Compound, Symmetry, System, Theory, Remark, Electron effective mass m* [m0], experiment
Zn4TeSSe2, Pm, -, DFT-PBEsol, -, 0.11, -
tetragonal LiOH, "P4/nmm, no. 129", "under biaxial strain of +2% in the (001) plane, other dimensions fixed", rev-vdW-DF2, doubtful: the differences between the cells may be largely numerical noise or rounding, 0.68, -
trigonal indium gallium aluminum phosphide (InGaAlP3), "P3m1, no. 156", +1.5% (11-20) biaxial strain, DFT-PBEsol, -, 0.11, -
hexagonal indium gallium sulfide (InGaS2), "P63mc, no. 186", "under biaxial strain of +3% in the (0001) plane, other dimensions fixed", r2SCAN+D3(BJ), -, 0.19, -
8H-ZnS, -, -1% (10-10) biaxial strain, DFT-PBE, -, 0.17, unstrained ZnS (phase not stated): electron mass = 0.28 m_e (at Γ)
trigonal La2O2Se, "P-3m1, no. 164", "uniaxial [0001] strain of +2%, laterally clamped", TPSS, doubtful, 0.86, -
cubic aluminum fluoride (AlF3), "Pm-3m, no. 221", -, DFT (r2SCAN), -, 0.57, -
orthorhombic potassium lanthanum titanium oxide (KLaTi2O6), "Amm2, no. 38", -, LAK, -, 1.03, -
KBaTiNbO6, F-43m, -, WC, -, 0.47, -
Ba2ZrSnO6, P4/mmm, -, DFT-PBE, -, 0.28, -
MoCrO6, Pm, -, PBE+D3(BJ), doubtful, 3.22, -
LiAlSe2, Pna21, -, DFT (LDA), -, 0.24, -
tetragonal perovskite SrZrO3, -, -, DFT-PBE, -, 0.70, -
cubic SnSiO4, "F-43m, no. 216", pressure: 1 GPa, RPBE, -, 0.49, -
trigonal yttrium scandium gallium oxide (YScGa2O6), "P-3m1, no. 164", "under biaxial strain of +3% in the (10-10) plane, other dimensions fixed", DFT (r2SCAN), -, 0.35, -
indium gallium telluride (InGaTe2), -, atomically thin sheet, DFT-PBE, doubtful, 0.30, -
HfPtS4, P2/m, -, PBE+D3(BJ), "doubtful: the k-points may have missed a band edge, or a crossing of bands", 0.41, -
Hf3S4Se2, -, "atomically thin sheet, in-plane εxx = εyy = +1.5%", GLLB-SC, doubtful, 0.48, -
monoclinic Sb4S2TeSeI4, "Pm, no. 6", -, PBE+D4, -, 0.31, -
cubic sodium rubidium bismuth iodide (Na2RbBiI6), "Fm-3m, no. 225", -, DFT-PBEsol, -, 0.48, -
defect chalcopyrite ZnAl2Se4, -, "uniaxial [001] strain of -3%, laterally clamped", DFT-PBE, -, 0.19, -
monoclinic Co2SiWO7, "Cm, no. 8", -, DFT-PBE, doubtful, 5.85, -
rhombohedral hafnium zirconium titanium oxide (Hf2ZrTi2O10), "R3m, no. 160", -, DFT-PBEsol, doubtful, 3.13, -
monoclinic tantalum bismuth vanadium oxide (TaBiV2O10), "Pm, no. 6", lattice parameters set to TaNbV2O10 values, DFT-PBE, -, 1.43, -